Pt (Fm3̄m, #225), kink in a densely packed, square-faceted step of type A on the (111) facet, unreconstructed, from the vicinal (15 13 23) surface with kinks 12.5 Å apart and terraces 9.1 Å wide by DFT (PBEsol) => E_kink(unrelaxed) − E_kink(relaxed) 126 meV
Ta (Im3̄m, #229), kink in the [001]-oriented step on the (110) surface, unreconstructed, from the vicinal (14 7 -1) surface with kinks 11.5 Å apart and terraces 7.0 Å wide by DFT (PBEsol) => E_kink(unrelaxed) − E_kink(relaxed) 2 meV, number of extra broken bonds per kink relative to the straight step (3.41 Å cutoff) 1